Simulation summary

## a-HfO2 with a surface OH coverage of 6.7 per nm², reaction Hf(NMe2)4 → HfC8H24N4(H)* (in which the surface's O-H bond parts, with what it took from the surface in brackets; Hf(NMe2)4 = tetrakis(dimethylamido)hafnium) at a full inhibitor layer of (diethylamino)trimethylsilane (bound by SiMe3(NEt2) + H* → SiC3H9* + C4H11N; 2.5 per nm²), less one molecule per cell,, 1.19 nm² cell, gas at 10 Pa
transition-state theory on r2SCAN+rVV10 results
remark: not checked against measurements; one patch of a glass that a learned potential made; with estimated vibrations
log10(ν / s⁻¹) of the reaction out of the adsorbed state at 250 °C: 9.9
common logarithm of the forward reaction rate coefficient (per second, from the adsorbed state) at 250 °C: 7.0

## the gas-phase dissociative electron attachment e⁻ + In(NEtMe)3 → In(NEtMe)2 + NEtMe⁻
r2SCAN-D4//ωB97X-D3(BJ) results
remark: not checked against measurements
thermochemical reaction threshold ΔE(0 K): 1.41 eV

## bare Cu(111) surface, H2 adsorbed on a full inhibitor layer of ethanol (bound by EtOH → C2H5O* + ½ H2; 4.7 per nm²), 1.48 nm² cell, gas at 10 Pa
transition-state theory on optB88-vdW//r2SCAN+rVV10 results
remark: r2SCAN+rVV10 missed its lab check on layers' densities and losses
base-10 logarithm of the equilibrium fractional coverage of the intact adsorbate at 250 °C, without reactions: -7.0

## amorphous Al2O3 with 7.2 OH per nm², reaction C4H4N* + H* → pyrrole at a full inhibitor layer of pyrrole (bound by pyrrole + OH* → C4H4N* + H2O; 2.7 per nm²), 1.11 nm² cell
transition-state theory on HSE06-D3(BJ)//r2SCAN+rVV10 results
remark: r2SCAN+rVV10 missed its lab check on layers' densities and losses; one patch of a glass that a learned potential made; the slab has a lower form
log10 of the net rate per site in s⁻¹ at 150 °C, for this reaction in the absence of competing ones: 6.4
log10 of the net rate per site in s⁻¹ at 250 °C, for this reaction in the absence of competing ones: 7.7
log10 of the net rate per site in s⁻¹ at 350 °C, for this reaction in the absence of competing ones: 8.6
log10 of the net rate per site in s⁻¹ at 450 °C, for this reaction in the absence of competing ones: 9.2